crystal & symmetry & case & theory & remark & result & experiment \\
\hline
SnPtSSe3 & Pm, #6 & freestanding sheet, 2 layers & PBE & doubtful & E_vac − E_VBM 5.46 eV & - \\
B6N3As2P & Cm & - & GFN1-xTB (tight binding) & - & volume per atom 9.3 Å³/atom & - \\
YLiSi & P-62m, #189 & (10-10) surface, 12.0 Å film & PBEsol & - & average nearest-neighbor distance 2.734 Å; film thickness t from the outermost nuclear positions 10.81 Å; closest atom–atom distance 2.629 Å & - \\
ordered Sn0.1Ge0.9 & Cm, #8 & Ga substitutional on Ge (site 5 of 9), 1 in 27 & PBE & doubtful & average DOS within approximately ±0.4 eV of the Fermi level 0.116 states/eV per atom & - \\
platinum (Pt) & - & (110) surface, 9.7 Å film & r2SCAN+rVV10 & doubtful: it includes the strain energy of another functional's geometry & surface energy σ 2.50 J/m2 & Pt (Fm-3m): mean surface energy 2.28 J/m² (polycrystal) \\
O3-NaRhO2 & - & Pt substitutional on Rh, under +0.75% of biaxial strain in the (0001) plane, 1 in 7 & PBEsol & - & a-axis lattice constant 3.145 Å; unit-cell parameter c 15.23 Å; average bond length at the dopant site (6 nearest neighbors) 2.118 Å; volume change per atom 0.644 % & - \\
In4AlP2As3 & I-4m2 & (100) surface, 8.4 Å film & PBE+D3 & - & theoretical E_g^dir 1.159 eV & - \\
ordered Sr2AlTa0.5Nb0.5O6 & I4/mmm, #139 & - & SevenNet-0 (machine-learned potential) & - & bulk modulus B 166 GPa & - \\